DFT results

| Compound | Space group | Case | Functional | Result |
|---|---|---|---|---|
| Ag2AuIn | Fm-3m | P = 3 GPa | SCAN | near-Fermi-level density of states (DOS, window half-width ≈ 0.2 eV) 0.260 states/eV per atom; mean Fermi speed 13.70 10⁵ m/s |
| iron trichloride | Pm-3m | - | SCAN | net magnetic moment μ 0.00 μB per atom |